Calculated properties

Crystal	Space group	Case	Functional	Remark	Result
zincblende AsGa	-	ε_biax = +2% in the (001) plane, all other strains zero	SevenNet-0 (machine-learned potential)	-	strain energy 7.351 meV per atom; average in-plane normal stress (+ tensile, − compressive) 2.364 GPa
Bi₂O₂Se	No. 139	-4.5% axial strain in the [001] direction	PBE+D3(BJ)	-	strain energy 13.65 meV per atom; longitudinal stress in uniaxial tension (+) or compression (−) -5.202 GPa
GeN₈Si₅	No. 6	-2% (001) biaxial strain	GFN1-xTB (tight binding)	-	strain energy 9.439 meV per atom; average in-plane normal stress (+ tensile, − compressive) -6.652 GPa
MoW₃	No. 166	ε_biax = +2% in the (0001) plane, all other strains zero	MACE-MPA-0 (machine-learned potential)	-	strain energy 28.23 meV per atom; average in-plane normal stress (+ tensile, − compressive) 13.21 GPa
AuBr	P42/ncm	+1.6% biaxial strain in the (001) plane, other dimensions held	PBE+D3(BJ)	-	strain energy 1.692 meV per atom; average in-plane normal stress (+ tensile, − compressive) 0.631 GPa
Mo2S2SeTe	P3m1	-1% uniaxial strain along [0001]	PBE+D3(BJ)	-	strain energy 0.540 meV per atom; longitudinal stress in uniaxial tension (+) or compression (−) -0.737 GPa
MoP	No. 187	-2% axial strain in the [112̄0] direction	MACE-MPA-0 (machine-learned potential)	-	strain energy 6.176 meV per atom; longitudinal stress in uniaxial tension (+) or compression (−) -6.911 GPa
Mg2GeSiN4	Pc	-1.5% uniaxial strain along [010]	PET-OMat-S (machine-learned potential)	-	strain energy 1.823 meV per atom; longitudinal stress in uniaxial tension (+) or compression (−) -3.364 GPa
AgCuS	No. 63	-2.4% (010) biaxial strain	PET-OMAD-S+D3(BJ) (machine-learned potential)	doubtful: it relaxed to a cell whose proportions differ from the given one's by over 8%	strain energy 6.174 meV per atom; average in-plane normal stress (+ tensile, − compressive) -2.525 GPa
Al₉Pt₂	No. 14	+1.5% (001) biaxial strain	PET-OMat-S (machine-learned potential)	-	strain energy 4.603 meV per atom; average in-plane normal stress (+ tensile, − compressive) 2.866 GPa
SiGe7	Pmm2	+0.75% shear strain between [100] and [010]	GFN1-xTB (tight binding)	-	strain energy 0.115 meV per atom; shear stress 0.208 GPa
CaNi₂P₂	No. 139	+3.6% axial strain in the [001] direction	MACE-MPA-0 (machine-learned potential)	-	strain energy 6.913 meV per atom; longitudinal stress in uniaxial tension (+) or compression (−) 3.911 GPa
GeN₂OSi	No. 9	-2% axial strain in the [100] direction	PBE	-	strain energy 3.430 meV per atom; longitudinal stress in uniaxial tension (+) or compression (−) -3.885 GPa
Co₂Ni₂RuSi₁₀	No. 166	+1% (0001) biaxial strain	SevenNet-0 (machine-learned potential)	-	strain energy 0.823 meV per atom; average in-plane normal stress (+ tensile, − compressive) 0.927 GPa
MgO₄Pb₃	No. 107	+2.25% (001) biaxial strain	LDA	-	strain energy 7.943 meV per atom; average in-plane normal stress (+ tensile, − compressive) 3.060 GPa
GeO₄Si	No. 20	+1% axial strain in the [001] direction	PET-OMat-S (machine-learned potential)	-	strain energy 0.178 meV per atom; longitudinal stress in uniaxial tension (+) or compression (−) 0.402 GPa
gray antimony (Sb)	-	-2.25% (101̄0) biaxial strain	PET-OMat-S (machine-learned potential)	-	strain energy 5.252 meV per atom; average in-plane normal stress (+ tensile, − compressive) -1.282 GPa
NbO₄Ru	No. 65	[100]–[001] shear strain: +4.5%	MACE-MPA-0 (machine-learned potential)	-	strain energy 5.332 meV per atom; shear stress 3.251 GPa
CuH₃K	No. 140	+3% (001) biaxial strain	PBEsol	-	strain energy 2.258 meV per atom; average in-plane normal stress (+ tensile, − compressive) 1.359 GPa
Ge₂SnTe₃	No. 164	-2% (0001) biaxial strain	PET-OMat-S (machine-learned potential)	-	strain energy 4.318 meV per atom; average in-plane normal stress (+ tensile, − compressive) -1.189 GPa
clinoenstatite (MgO₃Si)	-	+1.2% axial strain in the [100] direction	PET-OMat-S (machine-learned potential)	-	strain energy 0.840 meV per atom; longitudinal stress in uniaxial tension (+) or compression (−) 2.110 GPa
As₂Fe₂K	No. 139	-4.5% uniaxial deformation along [110], cell otherwise fixed	MACE-MPA-0 (machine-learned potential)	-	strain energy 15.34 meV per atom; longitudinal stress in uniaxial tension (+) or compression (−) -5.667 GPa
ZnGeAs2	R3m	+3.6% shear strain between [1-100] and [0001]	PET-OMAD-S (machine-learned potential)	-	strain energy 2.288 meV per atom; shear stress 0.902 GPa
GaIn₅N₆	No. 156	-3% uniaxial deformation along [112̄0], cell otherwise fixed	PET-OMat-S (machine-learned potential)	-	strain energy 9.143 meV per atom; longitudinal stress in uniaxial tension (+) or compression (−) -6.495 GPa
S₁₀Sn₄Zr	No. 164	ε_biax = +1.6% in the (0001) plane, all other strains zero	PBE+D3(BJ)	-	strain energy 5.329 meV per atom; average in-plane normal stress (+ tensile, − compressive) 2.392 GPa
Mg₆SeTe₅	No. 156	[11̄00]–[0001] shear strain: +1.8%	PBE	-	strain energy 0.370 meV per atom; shear stress 0.199 GPa
MoO₆W	No. 129	ε_biax = +3% in the (001) plane, all other strains zero	PBEsol	-	strain energy 36.78 meV per atom; average in-plane normal stress (+ tensile, − compressive) 13.77 GPa
S₄Se₄Sn₂WZr	No. 12	-0.75% (100) biaxial strain	MACE-MPA-0 (machine-learned potential)	-	strain energy 0.661 meV per atom; average in-plane normal stress (+ tensile, − compressive) -0.568 GPa
GeSiSn₂	No. 115	-1% axial strain in the [110] direction	r2SCAN	-	strain energy 0.672 meV per atom; longitudinal stress in uniaxial tension (+) or compression (−) -0.728 GPa
Co₄Ni₂Ru	No. 8	+1.6% (010) biaxial strain	PBEsol	doubtful	strain energy 6.753 meV per atom
SrTiO3	Amm2	-1% biaxial strain in the (010) plane	r2SCAN	-	strain energy 3.241 meV per atom; average in-plane normal stress (+ tensile, − compressive) -4.117 GPa
MgO₄Zn₃	No. 8	-4.5% (100) biaxial strain	rigid-ion Morse (force field)	-	strain energy 30.44 meV per atom; average in-plane normal stress (+ tensile, − compressive) -9.878 GPa